First-principles data

the (001) Zn2Cu2Ni9V3 surface [P21/m] was studied in r²SCAN, where its work function φ equals 4.93 eV. the (211) FeB-type TiB surface was studied in r²SCAN, where its work function φ equals 3.80 eV. Within r²SCAN, the (11-20) HgPd8K3 surface [P3m1] is found to have a work function φ of 3.34 eV. the (001) V3O7 surface [C2] was studied in r²SCAN, where its work function φ equals 5.39 eV. the (111) Al2TiSi surface [I4/mmm] was studied in r²SCAN, where its work function φ equals 4.20 eV. The (110) surface of Ta2ReZn [Fm-3m] was studied in PBEsol, where its work function φ equals 4.62 eV. The (111) surface of Pt3Ga3Ge4 [Im-3m] was studied in r²SCAN, where its work function φ equals 4.43 eV. The (100) surface of Co2NbAl [I4/mmm] was studied in r²SCAN, where its work function φ equals 4.51 eV. The (110) surface of Nb3Ni2Si [Cmcm] (no spin) was studied in r²SCAN, where its work function φ equals 3.29 eV. Within r²SCAN, the (100) PdBaSi surface [P213] is found to have a work function φ of 2.90 eV. the (010) Pb2InCu surface [Cmcm] was studied in r²SCAN, where its work function φ equals 3.82 eV. Within r²SCAN, the (010) La3Sr4Ge13 surface [Cmcm] is found to have a work function φ of 2.09 eV. Within r²SCAN, the (111) CrZrSi surface [P4/nmm] is found to have a work function φ of 4.40 eV. Within PBEsol, the (100) Al2Cu7O10 surface [C2/m] is found to have a work function φ of 5.08 eV. Within r²SCAN, the (102) GaCu2O4 surface [I41/amd] is found to have a work function φ of 6.28 eV. The (110) surface of WGe2 [I4/mmm] was studied in r²SCAN, where its work function φ equals 4.31 eV. the (110) Ir2AcSi2 surface [P21/c] was studied in r²SCAN, where its work function φ equals 3.00 eV. the (001) Ti8YbO6 surface [P2/m] was studied in r²SCAN, where its work function φ equals 2.54 eV. Within r²SCAN, the (331) Rh2FeSc surface [Fm-3m] is found to have a work function φ of 3.73 eV. the (10-14) Sc2GeTe surface [R-3m] was studied in r²SCAN, where its work function φ equals 4.19 eV. the (0001) Ru3Sr4O12 surface [R-3] was studied in r²SCAN, where its work function φ equals 4.52 eV. the (111) In2Tl2PtPd3Ba2 surface [P-4m2] was studied in r²SCAN, where its work function φ equals 3.32 eV. The (110) surface of PdIr2O6 [P42/mnm] was studied in r²SCAN, where its work function φ equals 6.48 eV. Within r2SCAN+rVV10, the (120) SnRh2As surface [Pmn21] is found to have a work function φ of 4.90 eV.